Calculated properties

Compound, Method, Remark, Result
twin boundary on the (31-41) plane of hcp Hf, r2SCAN, this method missed its lab check, GB energy 0.813 J/m2; interface excess volume per area 0.13 Å
the (22-43)[1-100] symmetric tilt grain boundary in hcp Zr, PBEsol, the same calculation in r2SCAN missed its lab check; may depend on the cell's size; the boundary is a wide layer, GB energy 0.550 J/m2
(10-15) symmetric tilt boundary about the [1-210] axis in hexagonal close-packed Ti, PBEsol, the same calculation in r2SCAN missed its lab check, GB energy 0.823 J/m2